Compound  Space group  System  Functional  Remark  Result
HCl adsorbed on Si(111), with one H on each top Si atom  -  coverage 0.87 per nm², intact  r²SCAN+rVV10  not checked against measurements  E_ads (negative for stable adsorption) -0.12 eV
non-crystalline Ga-Zn oxide of metal composition Ga:Zn = 5:1  -  O atom (bonded to 2 Ga; 3.70 Å from the defect) at an O vacancy (charge +2; the missing O was bonded to 1 Ga and 2 Zn; nearest metals Ga at 2.3 Å, Zn at 2.9 Å, Ga at 2.9 Å, Zn at 2.9 Å and Ga at 3.3 Å)  LAK on r²SCAN geometries  such values missed their lab check; a learned potential made the glass  ¹⁷O quadrupolar coupling constant C_Q 4.89 MHz
HF on Ru/Si-terminated RuSi(110) (CsCl prototype)  -  -  detailed balance with unit sticking on r²SCAN+rVV10//rev-vdW-DF2  the same calculation in rev-vdW-DF2 missed its lab check on binding energies  log10 of the thermal desorption rate constant k_des in s⁻¹ at 200 °C 11.5; log10 of the thermal desorption rate constant k_des in s⁻¹ at 300 °C 11.7; log10 of the thermal desorption rate constant k_des in s⁻¹ at 400 °C 11.9
TiSi2  Cmcm  0.2 atomic percent excess titanium  RPBE + transition-state theory with r²SCAN vibrations  the same calculation in r2SCAN missed its lab check on diffusion in compounds; leaves out a mechanism that could be faster; a lower path may exist  Arrhenius activation energy of the c-axis mass-transport diffusion coefficient of complete formula units (not a tracer coefficient) at 300 °C 4.56 eV; log10[Df.u. (cm² s⁻¹)] for net mass transport, not tracer diffusion, at 100 °C, ∥ c -58.1; log10[Df.u. (cm² s⁻¹)] for net mass transport, not tracer diffusion, at 300 °C, ∥ c -36.7; log10[Df.u. (cm² s⁻¹)] for net mass transport, not tracer diffusion, at 400 °C, ∥ c -30.8
isolated Mo adatom on Cu(100) whose top layer contains Pd at a fraction of 1/4  -  -  transition-state theory on RPBE with r²SCAN+rVV10's prefactor  not checked against measurements; the added element's arrangement is assumed  per-path rate constant for hopping in the lowest-barrier direction at 25 °C 39000 s⁻¹; per-path rate constant for hopping in the lowest-barrier direction at 100 °C 1.5e+06 s⁻¹; per-path rate constant for hopping in the lowest-barrier direction at 250 °C 9.4e+07 s⁻¹; per-path rate constant for hopping in the lowest-barrier direction at 400 °C 9.4e+08 s⁻¹
gaseous As(OEt)3⁻  -  doublet, anion of: triethoxyarsine  ωB97X-D3(BJ)  the ion is at best metastable  q_Hirshfeld(As) 0.19 e; least positive Hirshfeld charge on one ethoxo ligand -0.44 e; most positive Hirshfeld charge on one ethoxo ligand -0.31 e; Hirshfeld spin population on the As atom 0.71; lowest Hirshfeld spin population on one ethoxo ligand 0.08; highest Hirshfeld spin population on one ethoxo ligand 0.11
clean (110) facet of W  -  reaction Mo(CO)6 → Mo(CO)5* + CO* at a full inhibitor layer of trimethylamine (bound by NMe3 → C3H8N* + ½ H2; 3.4 per nm²), 1.48 nm² surface unit cell  r²SCAN+rVV10  not checked against measurements; other bonds change too; the inhibitors move aside, over an unknown barrier; the top may be a constrained point on the way into the layer  TS energy relative to separated reactants 0.14 eV; ΔETS, inhibited minus uninhibited surface, each at its best site 5.74 eV
bare Mo(110)  -  reaction EtOH → OEt* + H* (by O-H scission; EtOH = ethanol), 1.12 nm² cell  optB88-vdW//r²SCAN+rVV10  not checked against measurements  adsorbed-product state energy with respect to the isolated reactants -2.53 eV
CoSi2(111) (bare, Si-Co-Si termination)  -  C atom (bonded to 3 H and C; one of 6 alike) of intact adsorbed SiH2(NHtBu)2, surface coverage 0.91 nm⁻²  RPBE ΔSCF on r²SCAN+rVV10 geometries  its lab check passed, but had no case like this; at best metastable, as a reacted form is lower  C 1s core-level binding energy relative to EF (calibrated against one experimental peak) 284.50 eV
(31-42)-twin boundary in A3-structured Re  -  -  r2SCAN  not checked against measurements; may depend on the cell's size  work of separation (W_sep) 5.50 J m-2
MgO  -  H(i) diffusion, path: the lowest for long-range travel, charge +1  r2SCAN  not checked against measurements  migration barrier Em 0.34 eV
gas-phase CoCl homolysis to Co and Cl  -  -  CCSD(T)//ωB97X-D3(BJ)  not checked against measurements; spin-contaminated  bond dissociation energy at 0 K 3.95 eV
GaP  -  Co at the Ga position, charge state -1, 3 unpaired electrons, free-carrier scattering neglected, defect concentration 1 × 10²⁰ cm⁻³  r²SCAN + T-matrix and Boltzmann transport  this method missed its lab check on dopants that give free carriers; the defect's scattering is probably a little low; leaves out scattering by the defect's spin or reorientation; the change in the bonds probably reaches beyond the atoms calculated  average phonon-defect scattering rate at 0.5 THz due to force-constant changes only 0.0025 ns⁻¹; average phonon-defect scattering rate at 1 THz due to force-constant changes only 0.042 ns⁻¹; average phonon-defect scattering rate at 1.5 THz due to force-constant changes only 0.23 ns⁻¹; average phonon-defect scattering rate at 2 THz due to force-constant changes only 0.80 ns⁻¹; average phonon-defect scattering rate at 3 THz due to force-constant changes only 8.4 ns⁻¹
gaseous [InF3]2  -  name: indium trifluoride dimer  binary-encounter-Bethe (BEB) theory on Hartree-Fock orbitals with an ωB97M-V threshold  not checked against measurements; its ionization threshold is unsure  total EI cross section (15 eV) 0.0717 Å²; total EI cross section (20 eV) 1.14 Å²; total EI cross section (30 eV) 4.37 Å²; total EI cross section (50 eV) 8.64 Å²; total EI cross section (70 eV) 10.7 Å²; total EI cross section (100 eV) 11.9 Å²
freestanding (001)-oriented HfO2 thin film 6 cation layers thick, cut from the ferroelectric orthorhombic Pca2_1 phase  -  polar axis along c, 3 H2O adsorbed on each surface and 1 H⁺ transferred from the positive to the negative surface per 26 Å² cell  r²SCAN on r²SCAN+rVV10 geometries  not checked against measurements; some molecules are loosely bound and turn easily; sensitive to the arrangement of H  vacuum level of the positively polarized surface relative to the negatively polarized surface 1.11 eV
wz-ZnO with a cation-site Mg concentration of 50%  -  fully relaxed Zn24Mg24O48 supercell, one special quasi-random structure  HSE06  not checked against measurements  κ⊥ (static, perpendicular to c, fixed strain) 6.58; εzz (static, z ∥ c) at constant strain 7.66
gas-phase reaction AlH2(acac) → AlH(CH3C(O)CHC(CH2)O) + H2  -  acac: acetylacetonate  RPBE//PBE0-D3(BJ)  the same calculation in ωB97M-V missed its lab check on main-group barriers  single-step activation enthalpy at 298 K 184.3 kJ mol⁻¹
initially clean α-Al2O3(0001) after 1:2 replacement of oxygen by fluorine (5.1 O nm⁻² replaced)  -  surface unit cell of 1.37 nm²  HSE06//r²SCAN+rVV10  -  modification-induced vacuum level shift, measured against the potential deep inside the slab 1.83 eV
wz-ZnO with a cation-site Cd concentration of 25%  -  (0001) film, equibiaxial strain +2%, one SQS realization, cell contents Zn36Cd12O48  LDA  not checked against measurements  a lattice parameter 3.344 Å; unit-cell dimension along the c axis 5.131 Å
gas-phase dissociation Hf(OiPr) → Hf + OiPr  -  -  r²SCAN-D4//ωB97X-D3(BJ)  not checked against measurements; an atom's spin-orbit lowering may be too small  bond dissociation energy at 0 K 5.22 eV
H3PO4 + GeCl(OH)2(OGeH3) → P(O)(OH)2(OGeCl(OH)2) + GeH3(OH) in water  -  undissociated solutes at 1 mol L⁻¹ in pure water, no explicit solvent molecules  r²SCAN-D4/SMD//B3LYP-D4  checked against only a few measurements  reaction Gibbs energy ΔrG at 25 °C 9.5 kJ mol⁻¹
the reaction CH3CH2CH2* → CH3CHCH2* + H* on Ni(111)  -  -  optB88-vdW//rev-vdW-DF2  the same calculation in rev-vdW-DF2 missed its lab check  activation energy from the adsorbed reactant 0.22 eV
β-Si3N4  -  Al at the Si position neighboring C at the Si position, charge 0, C1 symmetry, local vibrational mode: the 2nd highest of 3  r2SCAN  -  wave number within the harmonic approximation 1227 cm-1; harmonic wavenumber ν̃ with the defect's carbon-12 atom replaced by carbon-13 1200 cm-1; ν̃_harm (¹⁴N → ¹⁵N at an N 1.39 Å from the defect C) 1221 cm-1
clean (0001) facet of Ru  -  reaction Hf(NEtMe)4 → Hf(NEtMe)3* + NEtMe* (Hf(NEtMe)4 = tetrakis(ethylmethylamido)hafnium) at a full inhibitor layer of bis(dimethylamino)dimethylsilane (bound by SiMe2(NMe2)2 → SiC6H17N2* + ½ H2; 1.9 per nm²), 1.57 nm² surface unit cell  rev-vdW-DF2//r²SCAN+rVV10  not checked against measurements; an unconfirmed saddle; the inhibitors move aside, over an unknown barrier  TS energy relative to separated reactants 2.67 eV; activation barrier from the adsorbed state 3.35 eV; ΔETS, inhibited minus uninhibited surface, each at its best site 4.98 eV